Computed values

When the (112̄0) SnSc₂N surface [R3̄m, #166] (t_film = 6.5 Å) is calculated with HSE06, the work function is 3.32 eV. When orthorhombic Bi₂SiO₅ [Cmc2₁, #36] is calculated with MACE-MPA-0 (machine-learned potential), the volume is 14.6 Å³/atom. We ran r2SCAN on the (100) NbSc₂Si₂ surface [P4/mbm, #127] (t_film = 13.7 Å) and found that its work function is 3.57 eV. We ran optPBE-vdW on Au5Sn [R32] (remark: doubtful: it includes the strain energy of another functional's geometry) and found that its formation energy is 0.00 eV/atom. When it is measured, the formation enthalpy is -0.0601 eV/atom (ζ′, hcp). When the (010) Co₂FeB surface [Pnma, #62] (t_film = 13.0 Å) is calculated with PBEsol, the net magnetic moment is 1.16 μB/atom. We ran r2SCAN on the (010) surface of TiCu3O4 [Cm] (5.9 Å film) and found that its ionization energy is 5.61 eV. We ran PBEsol on CrAgCuCs₂Te₄ [Cm, #8] and found that its density of states within about 0.4 eV of the Fermi level is 0.402 states/eV per atom, its spin polarisation near the Fermi level is 21.82 %, its largest spin moment on one atom is 3.062 μB and its energy of mixing from Cs2Cu2CrTe4 and Cs2Ag2CrTe4 in the C2/m structure is 10.43 meV/atom. When Cu₅Co [Pm, #6] is calculated with r2SCAN, the longitudinal speed of sound in a polycrystal is 5.081 km/s, the transverse speed of sound in a polycrystal is 2.434 km/s and the elastic Debye temperature is 361.9 K. We ran r2SCAN on AlCu₄Co₃ [P3m1, #156] and found that its formation energy is 0.06 eV/atom. When the (100) surface of Mo5Ag [P2/m] (10.7 Å film) is calculated with r2SCAN+SOC, the density of states within about 0.2 eV of the Fermi level is 0.744 states/eV per atom. When Zn substituting for Sn (Zn_Sn) (next to 2 Bi, 6 Sc and 4 Sn) in BiSn₃Sc₂ [I4₁/amd, #141] (1 out of 12) is calculated with PET-OMat-S (machine-learned potential), the substitution energy is 0.42 eV. When Zn₃Mg₂Se₅ [I4̄m2, #119] is calculated with HSE06, the volume is 24.4 Å³/atom. When PdGdKO₃ [C2/m, #12] is calculated with HSEsol, the calculated band gap is 2.42 eV. When CuLaBaS₃ [Cmcm, #63] is calculated with PET-OMat-S+D3(BJ) (machine-learned potential), the bulk modulus is 52 GPa. We ran SCAN0 on Mg₄TeS₃O₁₆ [P4̄3m, #215] and found that its onset of strong absorption (10 per μm) is 7.972 eV, its reflectance at 589 nm is 2.143 %, its refractive index at 589 nm is 1.343, its extinction coefficient at 589 nm is 0.000, its refractive index at 193 nm is 1.437 and its extinction coefficient at 193 nm is 0.000. We ran HSE06@PBE on a 2D sheet of BiSbSTe₂ [Cm, #8] (thickness of 2 layers) (remark: doubtful) and found that its ionization energy is 4.67 eV. When As substituting for S (As_S) (site 1 of 4) in GaIn₃Se₂S₂ [Pm, #6] (1 out of 8) is calculated with rVV10, the substitution energy is 1.59 eV. We ran r2SCAN-L on neutral Cu on the Pt site (Cu_Pt) (next to 3 Au, 6 Cu and 3 Pt) in Cu₄Au₂Pt₃ [C2/m, #12] (36-atom supercell, elemental reference states) (remark: doubtful: it includes the strain energy of another functional's geometry) and found that its formation energy is -0.18 eV. We ran r2SCAN on the (101) RhW surface [P4/mmm, #123] (t_film = 8.9 Å) and found that its surface energy is 2.80 J/m2. We ran MACE-MPA-0 (machine-learned potential) on InAu₃Pd₂ [Fddd, #70] and found that its shear modulus (Hill average) is 28.56 GPa, its Young's modulus (Hill average) is 79.67 GPa and its Poisson's ratio (Hill average) is 0.395. We ran HSE06 on the (11-20) surface of HfZrPd4In2 [P-6m2] (11.2 Å film) and found that its density of states within about 0.2 eV of the Fermi level is 0.515 states/eV per atom. We ran r2SCAN on the (001) surface of Sc2InN [Cmcm] (9.0 Å film) and found that its mean distance to the nearest neighbour is 2.368 Å, its distance between the film's outermost nuclei is 7.456 Å and its shortest distance between two atoms is 2.142 Å. When Al₃Ga₂InSb₆ [Cm, #8] is calculated with HSE06, the calculated widest gap near the Fermi level is 1.041 eV and the calculated gap between filled and empty levels is 1.041 eV. When Pd substituting for Ta in KTaO3 [Pm-3m] (1 in 7) is calculated with HSE06 (remark: doubtful: it includes the strain energy of another functional's geometry), the substitution energy is 12.42 eV. We ran LDA on a 2D sheet of MoW₃S₇Se [Pm, #6] (thickness of 2 layers) (remark: doubtful) and found that its electron affinity is 4.16 eV. We ran PET-OMAD-S (machine-learned potential) on Hg₃SnSe₄ [I4̄2m, #121] and found that its formation energy is -0.18 eV/atom. When Ge substituting for Sb (Ge_Sb) (next to 1 Ga and 3 In) in Ga₂In₆As₅Sb₃ [Pm, #6] (1 out of 6) is calculated with r2SCAN, the lattice constant a is 8.679 Å, the lattice constant b is 4.311 Å, the lattice constant c is 12.38 Å, the mean distance from the doped site to its 4 nearest neighbours is 2.582 Å and the change in volume per atom is -1.536 %. We ran r2SCAN on the (010) CuPt₆Co₅ surface [Cmmm, #65] (t_film = 17.1 Å) and found that its net magnetic moment is 1.07 μB/atom. When the (110) PdIrSi₂ surface [P2₁/m, #11] (t_film = 8.8 Å) is calculated with optB86b-vdW, the work function is 4.88 eV. When Au substituting for Ta (Au_Ta) (12-fold site) in Ta₃B₂ [P4/mbm, #127] (1 out of 18) is calculated with r2SCAN, the density of states within about 0.4 eV of the Fermi level is 0.273 states/eV per atom. When Sb substituting for Bi (Sb_Bi) in AgP₂BiS₆ [P1̄, #2] (1 out of 4) is calculated with r2SCAN, the lattice constant a is 6.443 Å, the lattice constant b is 7.403 Å, the lattice constant c is 9.831 Å, the mean distance from the doped site to its 7 nearest neighbours is 2.919 Å and the change in volume per atom is 0.667 %. When the (001) BiScO₃ surface [P2₁/c, #14] (t_film = 7.5 Å) is calculated with HSE06, the calculated smallest direct gap is 4.638 eV.